First-principles data

crystal	symmetry	system	functional	remark	result
ZnBe2Se3	Cc, #9	-	r2SCAN	-	Fröhlich polaron constant α of conduction electrons 0.553; electron polaron binding energy 26 meV; m*_pol (electron) 0.41 mₑ; Fröhlich electron-phonon coupling parameter for holes 0.727; polaronic binding energy of a hole 35 meV; mean polar LO phonon energy 47 meV
Sr3Si2B6O16	P-1	electrons	r²SCAN + spin-orbit coupling	-	maximum power factor per unit relaxation time (PF/τ) at 300 K 3.0 ×10¹⁰ W/(m K² s); maximum power factor per unit relaxation time (PF/τ) at 600 K 8.6 ×10¹⁰ W/(m K² s); maximum power factor per unit relaxation time (PF/τ) at 900 K 15 ×10¹⁰ W/(m K² s)
Bi2ZnO4	C2/m	-	r²SCAN + spin-orbit coupling	-	intrinsic carrier conc. (T = 900 K) 7.3e+14 cm^-3
Sr3P4	Fdd2, #43	-	r²SCAN+rVV10 and r²SCAN	-	square of the largest thickness-shear coupling factor k 0.1 %; largest effective transverse piezoelectric coefficient of a clamped film 0.13 C/m²; highest figure of merit for piezoelectric energy harvesting 0.1 GPa
CuAlGeSe4	I-4, #82	-	r2SCAN	signs depend on the cell's orientation	r63 -3.59 pm/V; r41 -3.25 pm/V; r51 0.39 pm/V; r13 -0.10 pm/V
CaFe2PN	Cmcm, #63	at a temperature of 300 K	r2SCAN	-	frequency below which phonons contribute 50% of κ_L 97 cm^-1; frequency below which phonons contribute 90% of κ_L 192 cm^-1
Lu4Zr3O12	P-1	-	r2SCAN	without LO-TO splitting	ω_max(Γ) 724 cm^-1
HgGeS	Pmmn, #59	-	r²SCAN+rVV10	-	Ge–S nearest-neighbor distance 2.42 Å; Hg–Ge nearest-neighbor distance 3.15 Å